SevenNet-l3i5 (machine-learned potential) run on Ga5Al2As3Sb4 (Imm2), point defect As_Sb^{0} (next to 1 Al and 3 Ga), 28-atom host supercell, chemical potentials taken from the elemental phases finished: defect formation energy = -0.42 eV
r2SCAN meta-GGA run on YNi2Zn3 (P6/mmm), point defect Y_Ni^{0}, 36-atom host supercell, chemical potentials taken from the elemental phases finished: defect formation energy = 1.93 eV
DFT (PBEsol) run on RbAsO2 (Pbcm), point defect V_Rb^{0}, 32-atom host supercell, chemical potentials taken from the elemental phases finished: defect formation energy = 4.04 eV
DFT-LDA run on CoPdO3 (R-3), point defect Co_Pd^{0}, 40-atom host supercell, chemical potentials taken from the elemental phases (remark: doubtful: it includes the strain energy of another functional's geometry) finished: defect formation energy = -1.05 eV
r2SCAN+SOC run on Pd7BiAs2 (Fmmm), neutral Pd vacancy (12-fold site), 30-atom cell, from the pure elements (remark: doubtful: it includes the strain energy of another functional's geometry) finished: defect formation energy = 0.72 eV
DFT (PBEsol) run on BaLaCuS2Se (Cmcm), point defect S_i^{0}, 36-atom host supercell, chemical potentials taken from the elemental phases finished: defect formation energy = 0.44 eV
DFT-LDA run on Ga2SSe2 (I41md), point defect V_S^{0}, 30-atom host supercell, chemical potentials taken from the elemental phases (remark: doubtful: it includes the strain energy of another functional's geometry) finished: defect formation energy = 2.51 eV
DFT-LDA run on P2S7 (P-1), point defect V_S^{0} (site 1 of 7), P-rich environment, 36 atoms per supercell (remark: doubtful: it includes the strain energy of another functional's geometry) finished: defect formation energy = 1.36 eV
BEEF-vdW run on Sr3LaFe4O12 (Im-3m), point defect La_Sr^{0}, 40-atom host supercell, chemical potentials taken from the elemental phases (remark: doubtful: it includes the strain energy of another functional's geometry) finished: defect formation energy = -2.20 eV
HSE06 hybrid DFT run on RbK4CuSb2 (R-3m), point defect O_i^{0}, 32-atom host supercell, chemical potentials taken from the elemental phases (remark: doubtful: it includes the strain energy of another functional's geometry) finished: defect formation energy = -2.15 eV
r2SCAN meta-GGA run on Ag14GaSn (Amm2), point defect V_Ag^{0} (site 5 of 7), 32-atom host supercell, chemical potentials taken from the elemental phases finished: defect formation energy = 0.93 eV
r2SCAN meta-GGA run on Y2Rh3GaGe4 (P-4m2), neutral Rh vacancy (4-fold site), 30-atom cell, from the pure elements finished: defect formation energy = 1.35 eV
r2SCAN+D4 run on SbBrCl3 (P1), neutral Cl vacancy (site 4 of 6), 30-atom cell, from the pure elements finished: defect formation energy = 1.37 eV
r2SCAN meta-GGA run on Al4N3P (Cmc21), point defect V_N^{0} (site 2 of 2), 48-atom host supercell, chemical potentials taken from the elemental phases finished: defect formation energy = 4.82 eV
r2SCAN+D3(BJ) run on Ti3Mo2Al2C3 (R3m), point defect V_C^{0} (site 3 of 3), 40-atom host supercell, chemical potentials taken from the elemental phases finished: defect formation energy = 2.47 eV
MACE-MPA-0 (machine-learned potential) run on HfSnPt2S8 (P1), point defect S_Pt^{0} (site 2 of 2), 24-atom host supercell, chemical potentials taken from the elemental phases (remark: doubtful: it includes the strain energy of another functional's geometry) finished: defect formation energy = 2.92 eV
optB88-vdW run on Ba3PbSn2O9 (P-3m1), point defect V_Sn^{0}, 30-atom host supercell, chemical potentials taken from the elemental phases (remark: doubtful: it includes the strain energy of another functional's geometry) finished: defect formation energy = 11.11 eV
SevenNet-0 (machine-learned potential) run on La9In3C2 (P-3m1), point defect V_In^{0} (site 2 of 2), 28-atom host supercell, chemical potentials taken from the elemental phases finished: defect formation energy = 1.37 eV
r2SCAN+rVV10 run on FePSe (P21/c), point defect V_Fe^{0}, 48-atom host supercell, chemical potentials taken from the elemental phases (remark: doubtful: it includes the strain energy of another functional's geometry) finished: defect formation energy = 2.83 eV
r2SCAN+rVV10 run on Hf2NiSi2 (C2/m), neutral H interstitial, 30-atom cell, from the pure elements (remark: doubtful: it includes the strain energy of another functional's geometry) finished: defect formation energy = -0.37 eV
MACE-MPA-0 (machine-learned potential) run on Pd5Al2 (P-1), point defect V_Pd^{0} (13-fold site), Al-rich environment, 28 atoms per supercell finished: defect formation energy = 0.58 eV
HSE06+D3(BJ) run on ZnSb2Te (R3m), point defect Zn_Te^{0}, 28-atom host supercell, chemical potentials taken from the elemental phases (remark: doubtful: it includes the strain energy of another functional's geometry) finished: defect formation energy = 3.33 eV
SevenNet-l3i5 (machine-learned potential) run on Mg4La2PdAu (Amm2), point defect V_Mg^{0} (next to 2 Au, 5 La, 4 Mg and 1 Pd), 32-atom host supercell, chemical potentials taken from the elemental phases finished: defect formation energy = 1.05 eV
DFT (PBEsol) run on TiGeO4 (Cmmm), neutral Ti-on-Ge antisite, 24-atom cell, from the pure elements finished: defect formation energy = -3.87 eV